* Nb2CN (P3m1), neutral C vacancy (site 2 of 2), 32-atom cell: PBEsol density of states within about 0.4 eV of the Fermi level 0.396 states/eV per atom
* triclinic Mg₉LaGa₃ (P1̄), lead substitutional on magnesium (12-fold site), site fraction 1/18: r2SCAN density of states within about 0.4 eV of the Fermi level 0.386 states/eV per atom
* tetragonal Pd₅InGe (P4/mmm), silver substitutional on palladium (12-fold site), site fraction 1/20: r2SCAN density of states within about 0.4 eV of the Fermi level 0.272 states/eV per atom
* tetragonal Zr₂Pd₉Cu (P4/mmm), neutral palladium vacancy (site 4 of 4), 24-atom supercell: PBEsol density of states within about 0.4 eV of the Fermi level 0.609 states/eV per atom
* spinel NiCo₂S₄, neutral nickel vacancy, 28-atom supercell: r2SCAN-L density of states within about 0.4 eV of the Fermi level 0.622 states/eV per atom
* trigonal Zr₂NiAu₃Al₂ (P3m1): r2SCAN+rVV10 density of states within about 0.4 eV of the Fermi level 0.455 states/eV per atom
* TiV5Co5Ir (Cm): r2SCAN density of states within about 0.4 eV of the Fermi level 0.683 states/eV per atom, spin polarisation near the Fermi level 69.25 %, largest spin moment on one atom 1.549 μB, energy of mixing from Ti6Co5Ir and V6Co5Ir in the Immm structure 2.151 meV/atom
* La4Si3 (I-43d): HSEsol density of states within about 0.4 eV of the Fermi level 0.332 states/eV per atom